According to DFT-r2SCAN, an H on metal at an O vacancy holding two H (charge +2) in low-density amorphous structure of InGaZnO4 at 5.24 grams per cubic centimetre (remark: such values missed their lab check, which had only other elements; a learned potential made the glass; some sites include a lasting rearrangement of the glass) has a mean magnitude of the ²H quadrupolar coupling constant C_Q over 8 sites of 0.068 MHz, a ²H nuclear quadrupole coupling constant C_Q (absolute value, minimum over 8 sites) of 0.050 MHz, a maximum magnitude of the ²H quadrupolar coupling constant C_Q over 8 sites of 0.078 MHz and a spread (1 s.d.) in the absolute value of the nuclear quadrupole coupling constant C_Q of ²H among 8 sites of 0.010 MHz.